First-principles data

Formula & Case & Theory & Remark & Result \\
\hline
decomposition of adsorbed CHCO to adsorbed CH and adsorbed CO on the Ru(10$\bar{1}$5) surface & - & r2SCAN+rVV10//rev-vdW-DF2 & not checked against measurements & reaction energy for separately adsorbed reactants and products -0.86 eV \\
BO(a) → B(a) + O(a) dissociation step on the Mo(110) facet & - & rev-vdW-DF2 & not checked against measurements & reaction energy for separately adsorbed reactants and products -0.23 eV \\
Cu(100) (clean surface) & reaction aniline → C6H6N* + H* (by C-H scission), 1.01 nm² periodic slab model & r2SCAN+rVV10 & not checked against measurements & reaction energy from the separated reactants to the adsorbed products -0.84 eV \\
the reaction Ti(N(CH3)2)2(NH2)Cl2* → Ti(N(CH3)2)2(HCl)(NH)Cl* on N/Ti-terminated TiN(100) & - & rev-vdW-DF2 & this method puts whole depositions too far uphill & reaction energy for separately adsorbed reactants and products 1.40 eV \\
the reaction CH2N(C)CH2* → CH2NC* + CH2* on Ni-terminated δ-Ni2Si(100) (axes b < a < c) & - & RPBE//rev-vdW-DF2 & not checked against measurements & reaction energy for separately adsorbed reactants and products -0.62 eV \\
Cu$_2$O(100) with 5.6 bridging OH/nm² (model of native copper oxide) & reaction Ru(EtCp)2 → C14H17Ru* + H* (by C-H scission, and then H2O leaves to the gas; Ru(EtCp)2 = bis(ethylcyclopentadienyl)ruthenium) at a full inhibitor layer of (dimethylamino)trimethylsilane (bound by SiMe3(NMe2) + H* → SiC3H9* + C2H7N; 2.8 per nm²), less one molecule per cell,, 1.43 nm² periodic slab model & optB88-vdW//r2SCAN+rVV10 & not checked against measurements & reaction energy from the separated reactants to the adsorbed products 0.19 eV; energy of the separated products relative to the separated reactants 0.85 eV \\
the reaction SiF2I2* → SiFI2* + F* on Si-terminated C49-TiSi2(021) (axes a < c < b) & - & r2SCAN+rVV10//rev-vdW-DF2 & not checked against measurements & reaction energy for separately adsorbed reactants and products -0.72 eV \\
transfer of one hydrogen atom from a ligand of adsorbed Rh(acac)3 onto the Rh(111) surface to leave adsorbed Rh(CH$_3$C(O)CHC(CH$_2$)O)(acac)2 & acac: acetylacetonate & rev-vdW-DF2 & this method puts whole depositions too far uphill & reaction energy for separately adsorbed reactants and products -1.20 eV \\
elementary step CNH$_2$* → NH$_2$* + C* on CoAl(110) with mixed Al/Co termination & - & r2SCAN+rVV10//rev-vdW-DF2 & not checked against measurements; the slab's lower magnetic state isn't used & reaction energy for separately adsorbed reactants and products 0.31 eV \\
amorphous Si3N4 with 4.3 NH2 and 4.3 NH per nm² & reaction N-H* + SiH4 → N-SiH3* + H2, 1.16 nm² cell & rev-vdW-DF2//r2SCAN+rVV10 & not checked against measurements; its edge-sharing tetrahedra may be unusually reactive; one patch of a glass that a learned potential made; the slab has a lower form & reaction energy from the separated reactants to the adsorbed products -0.67 eV; energy of the separated products relative to the separated reactants -0.58 eV; desorption energy E$_{des}$ of the gas-phase product 0.09 eV \\
dissociation of adsorbed SiH$_2$ into SiH* and H* on Si-terminated Mo$_3$Si(110) & - & r2SCAN+rVV10//rev-vdW-DF2 & not checked against measurements & reaction energy for separately adsorbed reactants and products 0.19 eV \\
W(110) (clean surface) & reaction Mo(cht)(CO)3 → C10H7MoO3* + H* (by C-H scission; Mo(cht)(CO)3 = tricarbonyl(cycloheptatriene)molybdenum) at a full inhibitor layer of 3-hexyne (bound by hexyne → C6H9* + ½ H2; 3.4 per nm²), less one molecule per cell,, 1.48 nm² periodic slab model & optB88-vdW//r2SCAN+rVV10 & not checked against measurements; no path to this product was searched; other bonds change too & reaction energy from the separated reactants to the adsorbed products -2.75 eV \\
otherwise clean (10$\bar{1}$0)-oriented In$_{0.25}$Ga$_{0.75}$N surface & reaction Mg(C5H5)2(g) + NH2* → NH(MgC5H5)* + C5H6(g) (exchange with a surface group; the two bonds swap partners) at a surface Ga atom, with an H-terminated N neighbour, 1.39 nm² supercell & ωB97M-V//r2SCAN+rVV10 & not checked against measurements; one random arrangement of the alloy & overall reaction energy, from separated reactants to separated products -0.40 eV; reaction energy ΔE, separated reactants → adsorbed products (before desorption) -1.54 eV; desorption energy E$_{des}$ (gaseous product) 1.14 eV \\
the reaction CH2CH* + O* → C2H2* + OH* on Ir(111) & - & optB88-vdW//rev-vdW-DF2 & not checked against measurements & reaction energy for separately adsorbed reactants and products -0.04 eV \\
Al$_2$O$_3$ in non-crystalline form & reaction Al-O + HBr → Al-Br + H-O of one molecule with one Al-O bond, for one 1.88 Å Al–O bond chosen for its low-energy transition state, attacked Al coordinated by 5 O, leaving O by 3 Al, Al–O–Al angles 94° and 131° to that bond & rev-vdW-DF2 on r2SCAN+rVV10 geometries & the same calculation in r2SCAN+rVV10 missed its lab check on reaction energies; a learned potential made the glass; other bonds change too; the search is unsure in glasses with a metal; the molecule falls apart with no barrier; the attacked bond doesn't fully break & E(product) − E(empty glass) − E(free molecule) 0.15 eV \\
OH-terminated α-cristobalite SiO$_2$(101) with 4.9 OH nm⁻² as single silanols & reaction O-InMe2* + O → O-InMe(CH2)* + OH (hydrogen abstraction by a radical; following O-H* + InMe3 → O-InMe2* + CH4; the grafted In is bonded to one O and one OH of the surface), computational cell spanning 1.63 nm^2 & HSE06-D3(BJ)//r2SCAN+rVV10 & not checked against measurements & energy of the separated products relative to the separated reactants -0.01 eV; ΔE (separated reactants → adsorbed products, before desorption) -0.29 eV; desorption energy of the gaseous byproduct 0.29 eV \\